First-principles data

bare Ru(0001) vs. methylated amorphous SiO<sub>2</sub> standing in for SiOCH, σ(Si-CH<sub>3</sub>) = 2.8 nm⁻², σ(OH) = 1.4 nm⁻², initial uptake of tricarbonyl(trimethylenemethane)ruthenium after the inhibitor acetylacetone (enol) (100 Pa; a layer with a one-molecule gap in each cell wherever it stays), gas-phase precursor at a pressure of 10 Pa by transition-state theory on optB88-vdW//r²SCAN+rVV10 (no better than guessing on published processes) (remark: r2SCAN+rVV10 missed its lab check on sticking probabilities; first steps on ideal surfaces, not a film's selectivity; one patch of a glass that a learned potential made; the slab may have a lower form; this approach missed its lab check on selectivity; uptake on Ru(0001) is rough; uptake on SiOCH may be too low) => log10 of the uptake rate on Ru(0001) over that on SiOCH (150 °C) 8.1